First-principles data

zincblende indium monophosphide (F-43m, no. 216), P-P pair (P$_{\mathrm{In}}$–P$_{\mathrm{In}}$), in the q = -2 charge state
functional: r2SCAN meta-GGA
remark: such values missed their lab check, which had only other elements; one k-point can split like atoms by about 0.3 eV
P 2p initial-state CLS (binding-energy scale, perfect-crystal reference) of one atom at a distance of 1.5 Å from the defect centre: 0.43 eV
P 2p initial-state CLS (binding-energy scale, perfect-crystal reference) of one atom at a distance of 1.7 Å from the defect centre: -0.43 eV
P 2p initial-state CLS (binding-energy scale, perfect-crystal reference) of one atom at a distance of 1.8 Å from the defect centre: 0.67 eV
P 2p binding energy shift from the defect-free crystal in the initial-state approximation, for one atom 2.7 Å from the defect centre (lower value of 2 site types at this distance): 0.01 eV
initial-state P 2p core-level binding energy shift relative to the pristine crystal for an atom 2.7 Å from the defect center (higher value of 2 inequivalent site types at that distance): 0.16 eV
P 2p initial-state CLS (binding-energy scale, perfect-crystal reference) of one atom at a distance of 3.5 Å from the defect centre: 0.00 eV